Calculations on Cd2Hg4TeS3Se2 in No. 1 with r2SCAN meta-GGA yield an ω_max(Γ) of the simulation cell of 270.8 1/cm and a mixing enthalpy with respect to Cmc21 CdHg2S2Se and Cmc21 CdHg2Te2Se of 9.024 meV/atom.